AlIn₄GaSe₆ (aluminum indium gallium selenide) in Cm / HSE06+D3 / V/N 28.4 Å^3/atom
Fe-Rh-Pd compound Fe₄RhPd₄ in I4/mmm, (110) surface plane, 11.2 Å film / PBEsol+DMFT / long-time d-shell moment in the paramagnet (maximum over sites) 2.978 μ_B / largest unscreened (instantaneous) d-shell local moment 3.065 μ_B
Ta-Nb-Pd compound TaNbPd in P4/nmm, neutral niobium vacancy, 24-atom cell / HSE06 / density of states within about 0.4 eV of the Fermi energy 0.579 states/eV per atom
Ir-Ru-Rh-Pt compound IrRuRh₃Pt₂ in Cm / vdW-DF-cx / formation energy from the elements -0.01 eV atom⁻¹
Zr₅Te₆ (zirconium telluride) in P3̄m1, tin replacing zirconium (site 4 of 4), 1 in 15 / PBEsol / density of states within about 0.4 eV of the Fermi energy 0.590 states/eV per atom
HfZr₂Pt₄Sb₄ (hafnium zirconium platinum antimonide) in I4̄2m / r2SCAN / computed maximum bandgap in the neighbourhood of the Fermi energy 1.056 eV / computed ε(lowest unoccupied) − ε(highest occupied) 1.056 eV
Ti₂VSi₂ (titanium vanadium silicide) in P4/mbm, (100) surface plane, 9.6 Å film / r2SCAN / density of states within about 0.2 eV of the Fermi energy 0.557 states/eV per atom / degree of spin polarisation around EF -14.74 % / largest local spin magnetic moment μ_spin 1.981 μ_B
tetragonal OSZr / HSE06 / computed maximum bandgap in the neighbourhood of the Fermi energy 1.663 eV / computed ε(lowest unoccupied) − ε(highest occupied) 1.663 eV
Ag-Cu-Al compound AgCu₂Al in P4mm, neutral aluminum vacancy, 32-atom cell, from the pure elements / r2SCAN (remark: doubtful) / defect formation energy 1.25 eV
Sb₂SeY₃ in P3̄m1 / N12 (remark: doubtful: it includes the strain energy of another functional's geometry) / formation energy from the elements -1.24 eV atom⁻¹
Mg₂C₃ (magnesium carbide) in Pnnm, (001) surface plane, 5.6 Å film / PBEsol / ionization potential 3.51 eV
La-Sc-Al compound LaScAl₄ in C2/m, neutral scandium on the lanthanum site, 36-atom cell, from the pure elements / rSCAN (remark: doubtful: it includes the strain energy of another functional's geometry) / defect formation energy 0.02 eV
YAgAl₄Ge₂ (yttrium silver aluminum germanide) in R3̄m, (112̄0) surface plane, 4.2 Å film / r2SCAN / average nearest-neighbor distance 2.584 angstrom / distance between the top and bottom atomic planes of the slab 2.503 angstrom / minimum nearest-neighbour distance 2.514 angstrom
MoS₃Se₃SnW in Cm / LDA / density of states within about 0.4 eV of the Fermi energy 0.243 states/eV per atom
(101̄0)-oriented InS₂Te surface in R3̄m, 6.5 Å film / LDA (remark: doubtful) / density of states within about 0.2 eV of the Fermi energy 0.290 states/eV per atom
Fe-Co-Pt compound Fe₄Co₄Pt in Imm2 / EAM (force field) (remark: doubtful: the cell and its end members may not have kept one structure) / energy of mixing ΔE_mix (reference states: Co₈Pt and Fe₈Pt, both in space group I4/mmm) 23.86 meV atom⁻¹
ZnSe in R3m, Al substituting for Zn (site 1 of 3), 1 in 12 / AM05 / computed maximum bandgap in the neighbourhood of the Fermi energy 1.231 eV / computed ε(lowest unoccupied) − ε(highest occupied) 0.000 eV; vs expt.: undoped ZnSe (phase not stated): band gap 2.82 eV (6 K, direct, two-photon spectroscopy)
Hf₄TaSe₁₀ (hafnium tantalum selenide) in P3̄m1, arsenic replacing selenium (site 1 of 5), 1 in 40 / HSE06+D3(BJ) (remark: doubtful: it includes the strain energy of another functional's geometry) / ΔE_sub 2.33 eV
Ca₂HgBr₆ (calcium mercury bromide) in C2/m, neutral bromine vacancy (next to 1 Ca and 2 Hg), 27-atom cell / rVV10 (remark: doubtful) / computed maximum bandgap in the neighbourhood of the Fermi energy 1.250 eV
Ta-Ni compound Ta₂Ni₅ in Ibam, (110) surface plane, 11.0 Å film / r2SCAN / density of states within about 0.2 eV of the Fermi energy 0.666 states/eV per atom
Be₂Cu₄GeS₈Sn in C2 / PBEsol (remark: doubtful: it relaxed to a cell whose proportions differ from the given one's by over 8%) / V/N 17.5 Å^3/atom
W₃GaAl₃Ge₂ (tungsten gallium aluminum germanide) in C2, (001) surface plane, 6.7 Å film / PBEsol / work function Φ 4.33 eV
Au-Sn-Bi compound Au₃SnBi₃ in R3̄, (101̄1) surface plane, 13.6 Å film / PBEsol / work function Φ 4.06 eV
Al₂As₅Ga₄P in R3, antimony replacing phosphorus, 1 in 4 / r2SCAN / ΔE_sub 0.78 eV